Simulation summary

## tetragonal Sb2 Th1(0 0 1) slab [No. 129]
r2SCAN+rVV10 results
electron work function: 5.00 eV

## tetragonal Al1 Th2(1 1 2) slab [No. 140]
PBE results
electron work function: 3.32 eV

## orthorhombic Te5 Zr1(0 4 1) slab [No. 63]
PBE results
electron work function: 4.69 eV

## cubic Ca1 Li1(2 1 0) slab [No. 221]
r2SCAN+rVV10 results
electron work function: 2.93 eV

## orthorhombic Ba1 Bi4 Th1(1 5 1) slab [No. 63]
r2SCAN+rVV10 results
electron work function: 3.72 eV

## KBaPt2 [Pmmn], (001) surface
PBE results
electron work function: 1.62 eV

## cubic C1 La1 Ru3(1 1 0) slab [No. 221]
r²SCAN results
electron work function: 2.98 eV

## tetragonal Al5 Ir9 Pt4 Zr2(1 1 5) slab [No. 123]
r²SCAN results
electron work function: 5.01 eV

## trigonal La1 Os1 Tc3 Th1(0001) slab [No. 164]
PBE results
electron work function: 2.43 eV

## cubic Nb1 Ti1(1 1 1) slab [No. 221]
r²SCAN results
electron work function: 3.61 eV

## L12 TaIr3 [Pm-3m], (111) surface
PBE results
electron work function: 5.25 eV

## Ba2Ge2H [Pmmn], (001) surface
r2SCAN+rVV10 results
electron work function: 2.15 eV